DFT results

Calculations on a pair made of C-site F and a Si vacancy defect in 4H-SiC (4H polytype, charge +1, spin 1, on the hexagonal site of Si and the quasi-cubic site of C, about Cs symmetry, nucleus: Si with 4 C at 1.83 to 1.90 Å, 1.83 Å from the atom with the most spin, mean of 2 alike, the lower in isotropic coupling's size of 2 such) with PBEsol on HSE06 geometries (remark: the isotropic part lacks core polarization) yield an isotropic ²⁹Si hyperfine coupling a of 7.06 MHz and an axial ²⁹Si hyperfine coupling b (A∥ = a + 2b) of -0.56 MHz.